Computed values

[r2SCAN+rVV10] (Mg, Si)-codoped w-Al0.67Sc0.33N with Mg on 8.33% and Si on 8.33% of cation sites, zero external stress, single Al24Sc16Si4Mg4N48 SQS cell, lowest-lying free (unconstrained) switching path found, 48-f.u. cell: volume per cation site (TS) = 23.49 Å3, ratio of lattice constants c/a at the transition state = 1.546, calculated electronic band gap (at the transition state) = 2.93 eV